{"compound": "a-InGaZnO4 at a low density of 5.53 g/cm³", "system": "O atom (bonded to 1 In and 2 Ga at 1.86 to 2.13 Å), defect-free, quenched sample 3", "method": "HSE06 on r2SCAN geometries", "remark": "such values missed their lab check; a learned potential made the glass", "oxygen-17 quadrupolar coupling C_Q [MHz]": 6.66}
{"compound": "β-Si3N4(0001) with 6.0 NH2 and 6.0 NH per nm²", "system": "Cl atom (in Cl5Si2; bonded to Si; one of 5 alike) of the adsorbed product of the step N-H* + Si2Cl6 → N-Si(SiCl3)Cl2* + HCl (SiCl3 = trichlorosilyl), coverage 0.67 per nm²", "method": "HSE06 ΔSCF on r2SCAN+rVV10 geometries", "remark": "not checked against measurements; the product may have lower forms", "Cl 2p3/2 core-level shift with respect to Si-bound Cl in gaseous Si2Cl6 [eV]": -1.73}
{"compound": "orthorhombic platinum silicide (PtSi)", "space_group": "Pnma", "system": "Pt randomly substituted for Si, 3.0 per 100 lattice sites, or 6% of the Si sites", "method": "r2SCAN on PBEsol geometries", "remark": "the perfect host distorts too", "density of states at the Fermi level [states/(eV atom)]": 0.23}
{"compound": "intermediate of the gas-phase oxidative addition RhCp + Si2H6 → Rh(SiH3)2Cp", "system": "triplet, with both the old and the new bonds", "method": "ωB97X-D3(BJ)", "Si–Si distance (breaking bond) [angstrom]": 2.30, "Mayer BO for the Si-Si bond that undergoes cleavage": 0.92, "Rh–Si separation for the bond created by the reaction [angstrom]": 2.50, "Rh–Si Mayer BO (bond made in the reaction)": 0.47}
{"compound": "the gas-phase reaction SiH(NMe2)3 → SiH2(NMe2)2 + MeN=CH2", "method": "transition-state theory on ωB97M(2)//PBE0-D3(BJ)", "remark": "not checked against measurements", "base-10 logarithm of the high-pressure limiting rate constant (in s⁻¹) at 200 °C": -21.8, "base-10 logarithm of the high-pressure limiting rate constant (in s⁻¹) at 300 °C": -15.7, "base-10 logarithm of the high-pressure limiting rate constant (in s⁻¹) at 400 °C": -11.4}
{"compound": "Sn-substituted rutile TiO2 (1 Sn_Ti per 8-f.u. cell)", "system": "(110) film at -2% biaxial strain, space group C2/m", "method": "r2SCAN+rVV10", "remark": "not checked against measurements", "Sn-site ECoN": 6, "greatest distance of any Sn atom from its ideal site [angstrom]": 0.00, "greatest distance of any O atom from its ideal site [angstrom]": 0.10}
{"compound": "Si(100)-(2×1), with one Br on each dimer atom", "system": "one impact of a neutral 15 eV Ar atom, incident along the normal, on a line that passes 0.93 Å from Br 2.1 Å above the top and 0.70 Å from Si at the top, slab at 0 K", "method": "r2SCAN molecular dynamics", "remark": "not checked against measurements; one trajectory, not a mean", "number of the slab's bonds left broken (between the atoms that remain, after relaxing)": 2, "number of new bonds in the slab (between the atoms that remain, after relaxing)": 2}
{"compound": "H2 adsorption complex on an isolated two-dimensional WSe2 single layer", "system": "coverage 0.66 per nm², intact", "method": "HSE06-D3//r2SCAN+rVV10", "remark": "not checked against measurements", "Ead (negative values indicate attraction to the surface) [eV]": -0.07}
{"compound": "vacancy of O at the head-to-tail 90° domain wall on (011) in polar orthorhombic (Pca21) HfO2", "system": "a twin that exchanges b and c, by the operation (a,c,b), charge 0, defect at (0.25, 0.75, 0.75) of the non-polar parent's cell, 3-fold O site, one defect per 74 Å² of wall", "method": "r2SCAN+rVV10", "remark": "not checked against measurements", "absolute energy difference between the two domains [eV]": 0.001}
{"compound": "gas-phase electron-impact dissociative ionization SbFCl + e⁻ → F⁺ + SbCl + 2e⁻", "method": "CCSD(T)//ωB97X-D3(BJ)", "remark": "not checked against measurements", "Eth (thermochemical, 0 K) [eV]": 21.68}
{"compound": "Si–O bond cleavage in SiF3-OSi(OH)3 (a cluster model of SiO2) by aqueous NH2OH attacking through its O atom", "system": "3 further explicit waters, etchant at 1 mol/L, associative path", "method": "ωB97M-V/SMD//B3LYP-D4", "remark": "this method missed its lab check", "electronic energy change on forming the reactant complex from the isolated reactants [kJ mol⁻¹]": -55.4, "electronic energy of TS1 (Si–O bond formation and H transfer) relative to the separated reactants [kJ mol⁻¹]": -53.6, "electronic energy of formation of the first intermediate (adduct) from the isolated reactants [kJ mol⁻¹]": -100.4, "electronic energy of the second transition state (formation of the Si–O bond) with respect to the isolated reactants [kJ mol⁻¹]": -78.9, "ΔEel(separated reactants → adduct IM2) [kJ mol⁻¹]": -102.6, "electronic energy of the third transition state relative to the separated reactants (Si-O breaks and 2 H transfers) [kJ/mol]": -54.2}
{"compound": "La-for-Hf substitution in a monoclinic HfO2(001) stack with Ti3AlC(001) electrodes on both sides", "system": "8.3 Å from the electrode's outer plane at interface 2, in the monoclinic HfO2, at a site bonded to 7 O, 7.5×10¹³ per cm²", "method": "LAK", "remark": "one site in one model", "formal charge state of the defect at the electrode's EF [e]": -1, "Bader electrons gained by the electrode from the defect": -0.21, "net Bader charge of the La atom [e]": 2.17}
{"compound": "the gas-phase dissociation InCpMe2⁻ (rearranged) → InCpMe + CH3⁻", "method": "ωB97M-V//ωB97X-D3(BJ)", "remark": "not checked against measurements", "ΔE of dissociation at 0 K [eV]": 3.03}
{"compound": "bare TiN(100) slab", "system": "reaction MoCl5 → MoCl4* + Cl* at a full inhibitor layer of butylphosphonic acid (bound by BuPO3H2 → PC4H10O3* + ½ H2; 5.6 per nm²), 1.78 nm² cell", "method": "optB88-vdW//r2SCAN+rVV10", "remark": "not checked against measurements; a surface atom is drawn up, over an unknown barrier; from a constrained structure, not a true saddle; the adsorbed precursor is ionized, so this holds only at about one per cell", "ΔE‡ (from the adsorbed state) [eV]": 6.07}
{"compound": "an extra Na atom in amorphous Si2N2O", "system": "charge +1, Fermi level at mid-gap, mean over cells' lowest sites", "method": "r2SCAN+rVV10 on r2SCAN geometries", "remark": "not checked against measurements; a learned potential made the glass; the guest binds to a flaw of the glass in some cells", "solution energy relative to bulk Na [eV]": -1.51, "solution energy relative to a free sodium atom [eV]": -2.65}
{"compound": "free-standing (001) slab of polar orthorhombic (Pca21) ZrO2 with 6 cation layers", "system": "polar axis c, 1×2 cell, with 3 × (F⁻ added on the positive face and O replaced by F on the negative face) per 53 Å² cell", "method": "one-shot HSE06 on r2SCAN+rVV10 orbitals and geometries", "remark": "this method missed its lab check; the k-mesh can miss a band edge", "E_vac − E_VBM(bulk) at the positive polar surface [eV]": 8.27, "bulk-based ionization potential (IP) of the negative polar face [eV]": 8.57}
{"compound": "(2,4-dimethylpentadienyl)(ethylcyclopentadienyl)ruthenium adsorbed on diamond(100)-(2×1), with one H on each dimer atom", "system": "coverage 0.99 per nm², intact", "method": "rev-vdW-DF2//r2SCAN+rVV10", "remark": "not checked against measurements", "Ead (negative values indicate attraction to the surface) [eV]": -0.65}
{"compound": "layered hexagonal AlN alloyed with Mg and Ta (25% and 12.5% of the cation sublattice, respectively), flat layers imposed", "system": "clamped to the wurtzite phase's (0001) plane at -2% biaxial strain, one quasi-random Al30Mg12Ta6N48 cell", "method": "r2SCAN+rVV10", "remark": "not checked against measurements", "relative energy (wurtzite film = 0) [meV per formula unit]": 373.3}
{"compound": "alpha-diplatinum silicide", "method": "LAK", "remark": "not checked against measurements", "areal ballistic conductance for transport normal to the (001) plane [×10¹⁵ S/m²]": 0.978, "areal ballistic conductance for transport normal to the (100) plane [×10¹⁵ S/m²]": 0.498, "areal ballistic conductance for transport normal to the (110) plane [×10¹⁵ S/m²]": 0.542, "areal ballistic conductance for transport normal to the (101) plane [×10¹⁵ S/m²]": 0.695, "areal ballistic conductance for transport normal to the (111) plane [×10¹⁵ S/m²]": 0.626, "average Sharvin conductance per unit area over all plane orientations [×10¹⁵ S/m²]": 0.689}
{"compound": "interstitial Al in amorphous AlN", "system": "charge +1, mean over cells' lowest sites", "method": "DFT-r2SCAN", "remark": "this method missed its lab check; a learned potential made the glass; an electronic state is unsure", "shortest interatomic distance from Al [angstrom]": 1.82}
{"compound": "a free-standing (001) film of 6 cation layers cut from polar orthorhombic (Pca21) Hf0.5Zr0.5O2", "system": "polar axis c, Hf and Zr in alternate planes, with 2 × (F⁻ added on the positive face and O replaced by F on the negative face) per 26 Å² cell, faces named by its polarization as cut", "method": "r2SCAN+rVV10", "remark": "not checked against measurements; the film left that phase as it relaxed, and what it became depends on the search", "interlayer relaxation between cation layers 1 and 2 relative to the bulk (numbered from the positive polar surface) [%]": 2.4, "interlayer relaxation between cation layers 2 and 3 relative to the bulk (numbered from the positive polar surface) [%]": 2.7, "interlayer relaxation between cation layers 3 and 4 relative to the bulk (numbered from the positive polar surface) [%]": 3.1, "interlayer relaxation between cation layers 4 and 5 relative to the bulk (numbered from the positive polar surface) [%]": 2.7, "interlayer relaxation between cation layers 5 and 6 relative to the bulk (numbered from the positive polar surface) [%]": 2.4}
{"compound": "amorphous SiO2 with 4.1 Si-CH3 per nm²", "system": "etch step (*O)3Si(CH3) + HF(g) → (*O)2SiF(CH3) + *OH (HF breaking the Si-O back bond), at the Si that starts bonded to O at 1.61, O at 1.64, O at 1.66 and C at 1.84 Å, whose 1.66 Å bond breaks, 1.45 nm² cell", "method": "HSE06-D3(BJ)//r2SCAN+rVV10", "remark": "not checked against measurements; one patch of a glass that a learned potential made; one site of one small amorphous model", "adsorption energy ΔE_ads of the unreacted species (more negative = more strongly bound) [eV]": -0.40, "reaction energy from separated reactants to product at the most favorable site found [eV]": -1.81}
{"compound": "reaction H2O + SiH(OH)(PH2)(SiH3) → Si(OH)2(PH2)(SiH3) + H2 in aqueous solution", "system": "undissociated molecules at 1 mol/L in pure water, no explicit solvent", "method": "PBE0-D3(BJ)/SMD//B3LYP-D4", "remark": "checked against only a few measurements", "change in Gibbs energy on reaction at 25 °C [kJ mol⁻¹]": -71.3}
{"compound": "Ir(211): CHCCHC* → 2 CHC*", "method": "optB88-vdW//rev-vdW-DF2", "remark": "the same calculation in rev-vdW-DF2 missed its lab check", "activation energy from the adsorbed reactant [eV]": 1.40}